{"formula": "nitrogen on the oxygen site near the interface of a-HfO2 on a-InGa3Zn2O8", "case": "0.1 Å from interface 1 in a-InGa3Zn2O8, coordinated by 2 Hf and 1 In", "xc": "r2SCAN meta-GGA", "remark": "one site in one model; the glass itself may hold the carrier; includes a wider rearrangement of the stack; not converged with the cell's size; the same calculation in HSE06 missed its lab check", "E_t − E_v (+5/+4), a-InGa3Zn2O8 [eV]": 1.07, "E_t − E_v (+4/+3), a-InGa3Zn2O8 [eV]": 1.25}
{"formula": "interstitial gallium near the interface between amorphous Al2O3 and the underlying amorphous InGa3Zn2O8", "case": "6.8 Å into the amorphous InGa3Zn2O8 from interface 1, bonded to 4 O at charge +3, bonded to 1 In + 3 O at charge +1", "xc": "HISS", "remark": "one site in one model; the glass itself may hold the carrier; not converged with the cell's size; the same calculation in HSE06 missed its lab check", "E_t − E_v (+3/+1), a-InGa3Zn2O8 [eV]": 3.56}